Task: estimate the transition-state theory on optB88-vdW//r2SCAN+rVV10 (no better than guessing on published processes) result for the initial uptake of MoCl5 after the inhibitor acetylacetone (enol) (100 Pa; a layer with a one-molecule gap in each cell wherever it stays) on clean Mo(110) surface versus an a-SiO2 surface with 4.1 OH groups per nm² (precursor pressure at the surface 10 Pa) (remark: r2SCAN+rVV10 missed its lab check on sticking probabilities; first steps on ideal surfaces, not a film's selectivity; one patch of a glass that a learned potential made; the slab has a lower form; this approach missed its lab check on selectivity; uptake on Mo(110) may be too high; uptake on SiO2 may be too low).
Answer: log10 of the uptake rate on Mo(110) over that on SiO2 (250 °C) 0.0, log10 of the uptake rate on Mo(110) over that on SiO2 (400 °C) 0.4 and log10 of the uptake rate on Mo(110) over that on SiO2 (550 °C) 1.0